{"compound": "CH3C(CH2)C(CH3)CH2O adsorbate on Ru(10-15)", "method": "rev-vdW-DF2", "net Bader charge on the adsorbate [e]": -0.66, "work function change on adsorption (one adsorbate per 1.35 nm²) [eV]": -0.40, "highest harmonic wavenumber of the adsorbate [cm-1]": 3065}
{"compound": "ZnMe2 adsorbed on bare W(110)", "system": "adsorbed as the whole molecule, 0.88 per square nanometre", "method": "r2SCAN+rVV10", "remark": "at best metastable, as a reacted form is lower in r2SCAN+rVV10", "net Bader charge on the adsorbate [e]": -0.32, "work function change on adsorption [eV]": -0.47}
{"compound": "CCHCHCHCCHCHC on the (111) surface of rhodium precovered with 3.0 iodine atoms per nm²", "system": "slab cell with a surface area of 1.01 nm²", "method": "rev-vdW-DF2", "net Bader charge on the adsorbate [e]": -0.86, "work function change on adsorption [eV]": -0.32, "highest harmonic wavenumber of the adsorbate [cm-1]": 3081}
{"compound": "ZrCp(NMe2)3 adsorbed on amorphous SiO2 with 4.1 Si-CH3 per nm²", "system": "coverage 0.69 per nm², intact", "method": "r2SCAN+rVV10", "remark": "one small patch, and a learned potential made the glass", "net Bader charge on the adsorbate [e]": 0.02, "vacuum level shift on adsorption [eV]": 0.13}
{"compound": "cyclic adsorbate cyclo[CCH(O)CH2CH2CCHCH2CH] on an Ir(111) slab", "method": "rev-vdW-DF2", "net Bader charge on the adsorbate [e]": -0.74, "work function change on adsorption (one adsorbate per 1.03 nm²) [eV]": -1.07, "highest harmonic wavenumber of the adsorbate [cm-1]": 2998}
{"compound": "CoCp(CO)2 adsorbed on bare Si(100), with buckled dimers (p(2×2))", "system": "coverage 0.85 per nm², intact", "method": "r2SCAN+rVV10", "remark": "partly dissociated, with a bond stretched by over 18%", "net Bader charge on the adsorbate [e]": -0.70, "vacuum level shift on adsorption [eV]": -0.98}
{"compound": "pyrrole adsorbed on bare TiN(100)", "system": "adsorbed as the whole molecule, 0.86 per square nanometre", "method": "r2SCAN+rVV10", "net Bader charge on the adsorbate [e]": 0.01, "work function change on adsorption [eV]": -0.34}
{"compound": "MoCl5 on fluorinated α-Al2O3(0001) with 15.3 bridging F/nm²", "system": "adsorbed as the whole molecule, 0.73 per square nanometre", "method": "r2SCAN+rVV10", "net Bader charge on the adsorbate [e]": 0.03, "vacuum level shift on adsorption [eV]": -0.41, "magnitude of the adsorbate's Hirshfeld spin moment [μB]": 0.99}
{"compound": "CCHC(C)O adsorbed on Mo(110)", "method": "rev-vdW-DF2", "net Bader charge on the adsorbate [e]": -2.25, "work function change on adsorption (one adsorbate per 1.12 nm²) [eV]": 0.14, "highest harmonic wavenumber of the adsorbate [cm-1]": 3043}
{"compound": "Hf(NMe2)4 adsorbed on bare hexagonal La2O3(0001)", "system": "adsorbed as the whole molecule, 0.83 per square nanometre", "method": "r2SCAN+rVV10", "net Bader charge on the adsorbate [e]": -0.05, "vacuum level shift on adsorption [eV]": -0.04}
{"compound": "CH3NCH(O)O adsorbate on Cu(111)", "method": "rev-vdW-DF2", "remark": "some starts fell apart, so it may be short-lived", "net Bader charge on the adsorbate [e]": -1.54, "work function change on adsorption (one adsorbate per 0.9 nm²) [eV]": -0.31, "highest harmonic wavenumber of the adsorbate [cm-1]": 2988}
{"compound": "adsorbed CH3C(O)CHC(CH2)O on Al/Co-terminated CoAl(110)", "method": "rev-vdW-DF2", "net Bader charge on the adsorbate [e]": -1.90, "work function change on adsorption (one adsorbate per 0.91 nm²) [eV]": -0.46, "highest harmonic wavenumber of the adsorbate [cm-1]": 3098}
{"compound": "SiHCH3 adsorbed on the (131) surface of C54-phase TiSi2 with mixed Si/Ti termination (lattice parameters a < b < c)", "method": "rev-vdW-DF2", "net Bader charge on the adsorbate [e]": -0.27, "work function change on adsorption (one adsorbate per 1.11 nm²) [eV]": -0.15, "highest harmonic wavenumber of the adsorbate [cm-1]": 3027}
{"compound": "InMe3 adsorbed on bare θ-TaN(0001), ending in Ta", "system": "coverage 1.12 per nm², intact", "method": "r2SCAN+rVV10", "remark": "the surface is metastable, as it has a lower form; at best metastable, as a reacted form is lower in r2SCAN+rVV10", "net Bader charge on the adsorbate [e]": -0.11, "work function change on adsorption [eV]": -1.49}
{"compound": "SiH2Cl2/Si0.5Ge0.5(100)-p(2×2), bare surface, buckled dimers", "system": "adsorbed as the whole molecule, 0.82 per square nanometre", "method": "r2SCAN+rVV10", "remark": "one random arrangement of the alloy; at best metastable, as a reacted form is lower in r2SCAN+rVV10", "net Bader charge on the adsorbate [e]": -0.01, "vacuum level shift on adsorption [eV]": -0.21}
{"compound": "hexafluorobutadiene adsorbed on bare NiSi(010), in the setting Pnma, whose b is the shortest axis", "system": "adsorbed as the whole molecule, 0.89 per square nanometre", "method": "r2SCAN+rVV10", "remark": "the thin slab distorts; the surface is metastable, as it has a lower form; at best metastable, as a reacted form is lower in r2SCAN+rVV10", "net Bader charge on the adsorbate [e]": -1.54, "work function change on adsorption [eV]": 0.50}